DFT results

[DFT (r2SCAN)] ScRhSnAl₄ (space group P4/mmm), +1% biaxial strain parallel to (100): lattice constant c = 6.892 Å, density = 4.904 g/cm³, mean distance to the nearest neighbour = 2.659 Å, shortest distance from Sc to its first shell of neighbours = 2.996 Å, longest distance from Sc to its first shell of neighbours = 3.033 Å, strain normal to the (100) plane = -0.486 %
[DFT (PBEsol)] R-Nb₂O₅: hole mass (harmonic mean over directions) = 1.940 m_e